rMS-RPBEl gives the Al$_{2}$CS (110) surface [I$\bar{4}$2d] (film thickness 5.3 Å) (remark: doubtful: it includes the strain energy of another functional's geometry) a surface energy of 1.47 J/m2.